Calculated properties

r2SCAN+rVV10 on rescaled r2SCAN geometries predicts that an I interstitial defect in Ti2N (dititanium nitride) (P42/mnm) (under 1 bar each of HI and H2, if no compound forms) (remark: not checked against measurements; the lowest interstitial has a host atom off its site, which may take a high barrier to reach; in the undisturbed crystal it would dissolve less, bind to vacancies more strongly and perhaps move faster; the small cell strains the interstitial, raising its energy) has a log10 of the iodine solubility (atoms per host atom) at 100 °C of -95.7, a log10 of the iodine solubility (atoms per host atom) at 400 °C of -55.4 and a log10 of the iodine solubility (atoms per host atom) at 800 °C of -36.6. LAK on r2SCAN geometries predicts that an O atom (bonded to 1 Ga and 3 Zn; 2.67 Å from the defect) at an O vacancy with one H 2.2 Å away (charge -1; as H on metal; the missing O was bonded to 2 Ga and 2 Zn; the metals nearest to the vacant site are Ga at 1.4 Å, Ga at 1.6 Å, Zn at 2.1 Å, Zn at 2.6 Å and Zn at 2.7 Å) in amorphous Ga-Zn oxide (Ga:Zn = 1:1) (remark: such values missed their lab check; a learned potential made the glass; metals trap two of the electrons) has a ¹⁷O C_Q of 2.42 MHz. HSE06 predicts that the complex formed by Sc at the Hf position and a H interstitial defect in monoclinic hafnium oxide (charge -1, spin 1/2, about C1 symmetry, nucleus: O with 4 Hf at 2.11 to 2.28 Å, 2.19 Å from the atom with the most spin) (remark: this charge is never the stable one) has a ¹⁷O A-tensor eigenvalue of smallest magnitude of -1.54 MHz, a principal component of A(¹⁷O) with the second-largest magnitude of -2.18 MHz, a largest-magnitude principal value of the ¹⁷O hyperfine tensor of -24.7 MHz and an A_iso^core(¹⁷O) of 5.07 MHz. r2SCAN gives Mo diffusion along the Σ5 (001) twist grain boundary in fcc Rh (remark: this method missed its lab check) a substitutional Mo energy relative to the most stable Mo site there of 0.00 eV, an energy of substitutional Mo paired with an Rh-site vacancy, relative to the lowest-energy Mo state there of 1.28 eV and a Mo interstitial(cy) energy relative to the Mo ground-state configuration there of 1.78 eV.